Formula, Space group, Case, Theory, Remark, Result
β-silicon nitride, -, "vacancy on N's site, 2c (on the threefold axis) N site, charge +1, no free-carrier scattering, averaged over directions", HSE06 (partly with r2SCAN force constants) + T-matrix and Boltzmann transport, the same calculation in r2SCAN missed its lab check on dopants that give free carriers; the defect's scattering is probably a little low; this method makes the pure crystal's conductivity far too high; a defect's relative effect may be much too large; a lower structure may have been missed; this charge state may not be the stable one, threshold defect concentration (lowering the lattice thermal conductivity at 300 K by 10%) 6.5e+18 cm⁻³; threshold defect concentration (lowering the lattice thermal conductivity at 300 K by 50%) 1.1e+20 cm⁻³
monoclinic hafnium oxide, "P21/c, no. 14", "zirconium at the hafnium position (ZrHf), neutral, averaged over directions", HSE06 (partly with r2SCAN force constants) + T-matrix and Boltzmann transport, the same calculation in r2SCAN missed its lab check; the host's anharmonic force constants fit less well than usual, threshold defect concentration (lowering the lattice thermal conductivity at 300 K by 10%) 3.7e+20 cm⁻³
ZnInGaO4, R3m, "B on Ga's site, ordered model, charge +2, B relaxed off the site, no free-carrier scattering, averaged over directions", PBEsol (partly with r2SCAN force constants) + T-matrix and Boltzmann transport, "the same calculation in r2SCAN missed its lab check on dopants that give free carriers; the defect's scattering is probably a little low; the real, disordered material conducts heat much less well", threshold defect concentration (lowering the lattice thermal conductivity at 300 K by 10%) 1.7e+19 cm⁻³; threshold defect concentration (lowering the lattice thermal conductivity at 300 K by 50%) 2.8e+20 cm⁻³
zinc-blende InAs, F-43m, "Hf on In's site, charge +1, no free-carrier scattering", HSE06 (partly with r2SCAN force constants) + T-matrix and Boltzmann transport, the same calculation in r2SCAN missed its lab check on dopants that give free carriers; the defect's scattering is probably a little low, threshold defect concentration (lowering the lattice thermal conductivity at 300 K by 10%) 1.5e+19 cm⁻³; threshold defect concentration (lowering the lattice thermal conductivity at 300 K by 50%) 2.3e+20 cm⁻³
monoclinic gallium oxide, -, "chlorine at the oxygen position (ClO), threefold (two octahedral Ga neighbors) O site, charge +1, no free-carrier scattering, averaged over directions", HSE06 (partly with r2SCAN force constants) + T-matrix and Boltzmann transport, the same calculation in r2SCAN missed its lab check on dopants that give free carriers; the defect's scattering is probably a little low, threshold defect concentration (lowering the lattice thermal conductivity at 300 K by 10%) 1.1e+20 cm⁻³
c-silicon, -, "substitutional ruthenium dopant (RuSi), neutral", HSE06 (partly with r2SCAN force constants) + T-matrix and Boltzmann transport, "the same calculation in r2SCAN missed its lab check; from a small supercell, whose images affect the defect strongly", threshold defect concentration (lowering the lattice thermal conductivity at 300 K by 10%) 4e+18 cm⁻³; threshold defect concentration (lowering the lattice thermal conductivity at 300 K by 50%) 8.7e+19 cm⁻³
BN, F-43m, "Si on N's site, charge -1, no free-carrier scattering", PBEsol (partly with r2SCAN force constants) + T-matrix and Boltzmann transport, the same calculation in r2SCAN missed its lab check on dopants that give free carriers; the defect's scattering is probably a little low, threshold defect concentration (lowering the lattice thermal conductivity at 300 K by 10%) 7.4e+18 cm⁻³; threshold defect concentration (lowering the lattice thermal conductivity at 300 K by 50%) 1.5e+20 cm⁻³
rutile GeO2, P42/mnm, "vacancy on Ge's site, charge -4, no free-carrier scattering, averaged over directions", PBEsol (partly with r2SCAN force constants) + T-matrix and Boltzmann transport, the same calculation in r2SCAN missed its lab check on dopants that give free carriers; the defect's scattering is probably a little low; the change in the bonds probably reaches beyond the atoms calculated; a lower structure may have been missed; this charge state may not be the stable one, threshold defect concentration (lowering the lattice thermal conductivity at 300 K by 10%) 1.5e+19 cm⁻³; threshold defect concentration (lowering the lattice thermal conductivity at 300 K by 50%) 2.1e+20 cm⁻³
cubic gallium antimonide, -, "tin at the gallium position (SnGa), charge +1, no free-carrier scattering", r2SCAN + T-matrix and Boltzmann transport, this method missed its lab check on dopants that give free carriers; the defect's scattering is probably a little low, threshold defect concentration (lowering the lattice thermal conductivity at 300 K by 10%) 3.9e+19 cm⁻³; threshold defect concentration (lowering the lattice thermal conductivity at 300 K by 50%) 6.2e+20 cm⁻³
zinc-blende GeSi, -, "antimony at the silicon position (SbSi), ordered model, charge +1, no free-carrier scattering", PBEsol (partly with r2SCAN force constants) + T-matrix and Boltzmann transport, "the same calculation in r2SCAN missed its lab check on dopants that give free carriers; the real, disordered material conducts heat much less well", threshold defect concentration (lowering the lattice thermal conductivity at 300 K by 10%) 2.8e+18 cm⁻³; threshold defect concentration (lowering the lattice thermal conductivity at 300 K by 50%) 7.2e+19 cm⁻³
beta-silicon carbide, -, "gold at the silicon position (AuSi), neutral, 3 unpaired electrons", PBEsol (partly with r2SCAN force constants) + T-matrix and Boltzmann transport, "the same calculation in r2SCAN missed its lab check; leaves out scattering by the defect's spin or reorientation; from a small supercell, whose images affect the defect strongly", threshold defect concentration (lowering the lattice thermal conductivity at 300 K by 10%) 2.5e+18 cm⁻³; threshold defect concentration (lowering the lattice thermal conductivity at 300 K by 50%) 4.1e+19 cm⁻³
B3 aluminum arsenide, -, "lithium at the aluminum position (LiAl), charge -2, no free-carrier scattering", PBEsol (partly with r2SCAN force constants) + T-matrix and Boltzmann transport, the same calculation in r2SCAN missed its lab check on dopants that give free carriers; the defect's scattering is probably a little low; the change in the bonds probably reaches beyond the atoms calculated, threshold defect concentration (lowering the lattice thermal conductivity at 300 K by 10%) 5.3e+18 cm⁻³; threshold defect concentration (lowering the lattice thermal conductivity at 300 K by 50%) 7.2e+19 cm⁻³
cubic BAs, F-43m, "Sn on As's site, charge -1, no free-carrier scattering", PBEsol (partly with r2SCAN force constants) + T-matrix and Boltzmann transport, the same calculation in r2SCAN missed its lab check on dopants that give free carriers, threshold defect concentration (lowering the lattice thermal conductivity at 300 K by 10%) 8.9e+17 cm⁻³; threshold defect concentration (lowering the lattice thermal conductivity at 300 K by 50%) 9.8e+18 cm⁻³
cubic aluminum phosphide, -, "hydrogen at the phosphorus position (HP), neutral, H relaxed off the site, like an interstitial beside a vacancy", PBEsol (partly with r2SCAN force constants) + T-matrix and Boltzmann transport, the same calculation in r2SCAN missed its lab check, threshold defect concentration (lowering the lattice thermal conductivity at 300 K by 10%) 2.9e+18 cm⁻³; threshold defect concentration (lowering the lattice thermal conductivity at 300 K by 50%) 5e+19 cm⁻³
wurtzite beryllium oxide, -, "vacancy on O's site, charge +2, no free-carrier scattering, averaged over directions", HSE06 (partly with r2SCAN force constants) + T-matrix and Boltzmann transport, the same calculation in r2SCAN missed its lab check on dopants that give free carriers; the defect's scattering is probably a little low; a lower structure may have been missed; this charge state may not be the stable one, threshold defect concentration (lowering the lattice thermal conductivity at 300 K by 10%) 6.3e+18 cm⁻³; threshold defect concentration (lowering the lattice thermal conductivity at 300 K by 50%) 7.4e+19 cm⁻³
diamond-cubic germanium, -, "interstitial fluorine atom (F(i)), charge -1, no free-carrier scattering", r2SCAN + T-matrix and Boltzmann transport, this method missed its lab check on dopants that give free carriers, threshold defect concentration (lowering the lattice thermal conductivity at 300 K by 10%) 3.8e+19 cm⁻³
carbon, "Fd-3m, no. 227", "substitutional platinum dopant (PtC), charge +1, 1 unpaired electron, no free-carrier scattering", r2SCAN + T-matrix and Boltzmann transport, "this method missed its lab check on dopants that give free carriers; leaves out scattering by the defect's spin or reorientation; rough, as its electronic state depends on the k-points; the force constants are rough", threshold defect concentration (lowering the lattice thermal conductivity at 300 K by 10%) 8.2e+17 cm⁻³; threshold defect concentration (lowering the lattice thermal conductivity at 300 K by 50%) 1.2e+19 cm⁻³
zinc-blende BP, F-43m, "vacancy on P's site, charge +1, no free-carrier scattering", r2SCAN + T-matrix and Boltzmann transport, this method missed its lab check on dopants that give free carriers; a lower structure may have been missed; this charge state may not be the stable one, threshold defect concentration (lowering the lattice thermal conductivity at 300 K by 10%) 2.5e+18 cm⁻³; threshold defect concentration (lowering the lattice thermal conductivity at 300 K by 50%) 3.3e+19 cm⁻³
wurtzite zinc oxide, "P63mc, no. 186", "molybdenum at the zinc position (MoZn), charge +4, no free-carrier scattering, averaged over directions", r2SCAN + T-matrix and Boltzmann transport, "this method missed its lab check on dopants that give free carriers; the defect's scattering is probably a little low; the change in the bonds probably reaches beyond the atoms calculated; rough, as a distortion around the defect is nearly unstable", threshold defect concentration (lowering the lattice thermal conductivity at 300 K by 10%) 2.3e+18 cm⁻³; threshold defect concentration (lowering the lattice thermal conductivity at 300 K by 50%) 4.4e+19 cm⁻³
alpha-alumina, "R-3c, no. 167", "interstitial hydrogen atom (H(i)), charge -1, no free-carrier scattering, averaged over directions", r2SCAN + T-matrix and Boltzmann transport, this method missed its lab check on dopants that give free carriers; the defect's scattering is probably a little low, threshold defect concentration (lowering the lattice thermal conductivity at 300 K by 10%) 6.2e+19 cm⁻³
cubic gallium phosphide, -, "zinc at the gallium position (ZnGa), charge -1, no free-carrier scattering", r2SCAN + T-matrix and Boltzmann transport, this method missed its lab check on dopants that give free carriers; the defect's scattering is probably a little low, threshold defect concentration (lowering the lattice thermal conductivity at 300 K by 10%) 9.1e+19 cm⁻³
wurtzite aluminum nitride, "P63mc, no. 186", "interstitial nickel atom (Ni(i)), neutral, averaged over directions", HSE06 (partly with r2SCAN force constants) + T-matrix and Boltzmann transport, the same calculation in r2SCAN missed its lab check, threshold defect concentration (lowering the lattice thermal conductivity at 300 K by 10%) 4.3e+18 cm⁻³; threshold defect concentration (lowering the lattice thermal conductivity at 300 K by 50%) 7.6e+19 cm⁻³
wurtzite GaN, P63mc, "Y on Ga's site, neutral, averaged over directions", PBEsol (partly with r2SCAN force constants) + T-matrix and Boltzmann transport, "the same calculation in r2SCAN missed its lab check; from a small supercell, whose images affect the defect strongly", threshold defect concentration (lowering the lattice thermal conductivity at 300 K by 10%) 7.5e+18 cm⁻³; threshold defect concentration (lowering the lattice thermal conductivity at 300 K by 50%) 1.2e+20 cm⁻³
bixbyite indium oxide, "Ia-3, no. 206", "magnesium at the indium position (MgIn), C2-symmetric In site, charge -1, no free-carrier scattering", HSE06 (partly with r2SCAN force constants) + T-matrix and Boltzmann transport, the same calculation in r2SCAN missed its lab check on dopants that give free carriers; the defect's scattering is probably a little low, threshold defect concentration (lowering the lattice thermal conductivity at 300 K by 10%) 2.5e+20 cm⁻³
magnesium oxide, "Fm-3m, no. 225", "arsenic at the magnesium position (AsMg), charge +3, no free-carrier scattering", PBEsol (partly with r2SCAN force constants) + T-matrix and Boltzmann transport, the same calculation in r2SCAN missed its lab check on dopants that give free carriers; the defect's scattering is probably a little low, threshold defect concentration (lowering the lattice thermal conductivity at 300 K by 10%) 2.5e+19 cm⁻³; threshold defect concentration (lowering the lattice thermal conductivity at 300 K by 50%) 3.7e+20 cm⁻³
rutile tin dioxide, -, "nitrogen at the oxygen position (NO), neutral, 1 unpaired electron, averaged over directions", HSE06 (partly with r2SCAN force constants) + T-matrix and Boltzmann transport, the same calculation in r2SCAN missed its lab check; leaves out scattering by the defect's spin or reorientation, threshold defect concentration (lowering the lattice thermal conductivity at 300 K by 10%) 4e+20 cm⁻³
zinc-blende InP, F-43m, "B on In's site, neutral", PBEsol (partly with r2SCAN force constants) + T-matrix and Boltzmann transport, the same calculation in r2SCAN missed its lab check, threshold defect concentration (lowering the lattice thermal conductivity at 300 K by 10%) 4.7e+18 cm⁻³; threshold defect concentration (lowering the lattice thermal conductivity at 300 K by 50%) 6.7e+19 cm⁻³
zinc-blende gallium arsenide, "F-43m, no. 216", "tellurium at the arsenic position (TeAs), charge +1, no free-carrier scattering", HSE06 (partly with r2SCAN force constants) + T-matrix and Boltzmann transport, the same calculation in r2SCAN missed its lab check on dopants that give free carriers; the defect's scattering is probably a little low, threshold defect concentration (lowering the lattice thermal conductivity at 300 K by 10%) 2.7e+19 cm⁻³; threshold defect concentration (lowering the lattice thermal conductivity at 300 K by 50%) 4.2e+20 cm⁻³
AlSb, F-43m, "B on Al's site, neutral", PBEsol (partly with r2SCAN force constants) + T-matrix and Boltzmann transport, the same calculation in r2SCAN missed its lab check, threshold defect concentration (lowering the lattice thermal conductivity at 300 K by 10%) 1.7e+19 cm⁻³; threshold defect concentration (lowering the lattice thermal conductivity at 300 K by 50%) 3e+20 cm⁻³
wurtzite indium nitride, -, "magnesium at the indium position (MgIn), charge -1, no free-carrier scattering, averaged over directions", r2SCAN + T-matrix and Boltzmann transport, this method missed its lab check on dopants that give free carriers; the defect's scattering is probably a little low, threshold defect concentration (lowering the lattice thermal conductivity at 300 K by 10%) 7.9e+18 cm⁻³; threshold defect concentration (lowering the lattice thermal conductivity at 300 K by 50%) 1.5e+20 cm⁻³
monoclinic zirconia, -, "hydrogen at the oxygen position (HO), threefold O site, charge +1, no free-carrier scattering, averaged over directions", HSE06 (partly with r2SCAN force constants) + T-matrix and Boltzmann transport, the same calculation in r2SCAN missed its lab check on dopants that give free carriers; the defect's scattering is probably a little low; the host's anharmonic force constants fit less well than usual, threshold defect concentration (lowering the lattice thermal conductivity at 300 K by 10%) 2.4e+20 cm⁻³